Calculated properties

Within ωB97M-V//ωB97X-D3(BJ), gaseous Sn(NMe2)⁻ (anion of: (dimethylamido)tin) is found to have a ground state multiplicity M of 3. Within ωB97M-V//ωB97X-D3(BJ), gaseous Rh(NH2)(OAc)2 (name: bis(acetato)(amido)rhodium) is found to have a ground state multiplicity M of 1. gaseous WCl2Br2⁺ (cation of: dibromodichlorotungsten) was studied in ωB97M-V//ωB97X-D3(BJ), where its ground state multiplicity M equals 2. Within ωB97M-V//PBE0-D3(BJ), gaseous [CuBr]2 is found to have an electronic ground-state spin multiplicity of 1. gaseous BrF2⁺ (cation of: bromine difluoride) was studied in ωB97M-V//ωB97X-D3(BJ), where its ground state multiplicity M equals 1. Within ωB97M-V//ωB97X-D3(BJ), gaseous ZrCl3⁻ (anion of: zirconium trichloride) (remark: a ground state's spin is unsure) is found to have a ground state multiplicity M of 1. Within ωB97M-V//PBE0-D3(BJ), gaseous Ru(CO)4(NCMe) (NCMe: acetonitrile) is found to have an electronic ground-state spin multiplicity of 1. gaseous RuCl2(CO)2⁻ (anion of: dicarbonyldichlororuthenium) was studied in ωB97M-V//ωB97X-D3(BJ), where its ground state multiplicity M equals 2. gaseous CoHF was studied in ωB97M-V//PBE0-D3(BJ), where its electronic ground-state spin multiplicity equals 4. Within ωB97M-V//ωB97X-D3(BJ), gaseous Si(CF3)2 (name: bis(trifluoromethyl)silicon) is found to have a ground state multiplicity M of 1. gaseous WHCl4 was studied in ωB97M-V//PBE0-D3(BJ), where its electronic ground-state spin multiplicity equals 2. Within ωB97M-V//ωB97X-D3(BJ), gaseous CrH2⁺ (rearranged, cation of: chromium dihydride) is found to have a ground state multiplicity M of 6. gaseous AlMe(iBu)⁻ (anion of: isobutyl(methyl)aluminium) was studied in ωB97M-V//ωB97X-D3(BJ), where its ground state multiplicity M equals 1. Within ωB97M-V//PBE0-D3(BJ), gaseous V(NHMe)4 is found to have an electronic ground-state spin multiplicity of 2. gaseous NiCl was studied in ωB97M-V//ωB97X-D3(BJ), where its multiplicity of the most stable spin state equals 2. gaseous Ru(C2H4) (name: (ethylene)ruthenium) was studied in ωB97M-V//ωB97X-D3(BJ), where its ground state multiplicity M equals 3. Within ωB97M-V//PBE0-D3(BJ), gaseous NiCl2(NH3) is found to have an electronic ground-state spin multiplicity of 3. Within ωB97M-V//PBE0-D3(BJ), gaseous SnEt3 is found to have an electronic ground-state spin multiplicity of 2. gaseous Mo(allyl)(CO)2⁻ (anion of: (allyl)dicarbonylmolybdenum) was studied in ωB97M-V//ωB97X-D3(BJ), where its ground state multiplicity M equals 1. gaseous IrBr4 was studied in ωB97M-V//PBE0-D3(BJ) (remark: a ground state's spin is unsure), where its electronic ground-state spin multiplicity equals 2. gaseous MoH(CO)5⁻ (anion of: pentacarbonylhydridomolybdenum) was studied in ωB97M-V//ωB97X-D3(BJ), where its ground state multiplicity M equals 1. Within ωB97M-V//ωB97X-D3(BJ), gaseous RuF5 is found to have a multiplicity of the most stable spin state of 4. gaseous ReH⁻ (anion of: rhenium monohydride) was studied in ωB97M-V//ωB97X-D3(BJ), where its ground state multiplicity M equals 6. gaseous OsF3⁻ (anion of: osmium trifluoride) was studied in ωB97M-V//ωB97X-D3(BJ), where its ground state multiplicity M equals 5. Within ωB97M-V//ωB97X-D3(BJ), gaseous RuOBr3⁺ (cation of: tribromooxoruthenium) is found to have a ground state multiplicity M of 3. gaseous CuH2⁻ (anion of: copper dihydride) was studied in ωB97M-V//ωB97X-D3(BJ), where its ground state multiplicity M equals 1. gaseous MoCl(CO) (name: carbonylchloromolybdenum) was studied in ωB97M-V//ωB97X-D3(BJ), where its ground state multiplicity M equals 6. gaseous RuF4⁺ (cation of: ruthenium tetrafluoride) was studied in ωB97M-V//ωB97X-D3(BJ) (remark: a ground state's spin is unsure), where its ground state multiplicity M equals 2. Within ωB97M-V//ωB97X-D3(BJ), gaseous RhH(NH2)Cl3 (remark: a species has a lower, rearranged form) is found to have a multiplicity of the most stable spin state of 3. Within ωB97M-V//ωB97X-D3(BJ), gaseous TaCl3Br⁻ (anion of: bromotrichlorotantalum) (remark: a ground state's spin is unsure) is found to have a ground state multiplicity M of 3. Within ωB97M-V//ωB97X-D3(BJ), gaseous OsMe4⁺ (cation of: tetramethylosmium) is found to have a ground state multiplicity M of 2. gaseous Ta(NMe2)3 was studied in ωB97M-V//PBE0-D3(BJ), where its electronic ground-state spin multiplicity equals 1.